Calculated properties

At the r2SCAN level, the LaPdGe₂Si (100) surface (space group I4mm) (8.9 Å thin film) shows a density of states N(E) averaged over approximately E_F ± 0.2 eV of 0.318 states/eV per atom.